Formula  Symmetry  System  measured  Method  Calculated bandgap energy [eV]
Cr₂F₂OSr₂Te₂  I4/mmm  external pressure of 12 GPa  -  PBEsol+U  0.0
Al₄S₂SeTe  R3m  external pressure of 1 GPa  -  r2SCAN+D3(BJ)  0.8
AgCaMgY  F4̄3m  uniaxial [110] strain of +3.6%, laterally clamped  -  DFT-r2SCAN  0.0
IrRh  P3̄m1  -  -  rSCAN  0.0
CaCl2-type GeO₂  -  external pressure of 4.5 GPa  GeO2 (rutile, P42/mnm) at ambient pressure: band gap = 4.68 eV  TASK  3.7
AlLiO₂  I4̄2d  -  -  DFT-HSE06  7.0
Ra₂S₃Sr  Immm  -  -  HSE12  3.5
Ca2Au3Si  R-3m  -  -  SG4  0.0
GeNa₂PbSe₄  Cm  +0.75% (010) biaxial strain  -  DFT-HSE06  2.2
B2 AlRh  Pm3̄m  -  -  HSE03  0.0
S₄Te₃Y₄  C2/m  under +3.6% shear between [100] and [010]  -  DFT (LDA)  1.4
Ge₃Si₇  Imm2  -  Si0.70Ge0.30 (alloy, amorphous): optical gap = 1.5 eV (film, hydrogenated (a-Si1-xGex:H))  DFT-r2SCAN  0.6